Within r2SCAN+rVV10, a surface Ge atom (bonded to 3 Ge, and to N of the adsorbate; level with the adsorbate-free surface's top heavy atom) beside the adsorbed product of the step Ge-H* + SiMe3(NMe2) → Ge-NMe2* + SiHMe3 on Ge(100)-(2×1), with one H on each dimer atom (coverage 0.78 per nm²) (remark: the product may have lower forms) is found to have a smallest bonded Ge–Ge distance of 2.45 Å, a maximum Ge–Ge bond length of 2.50 Å and a substrate–adsorbate bond distance d(Ge–N) of 1.86 Å.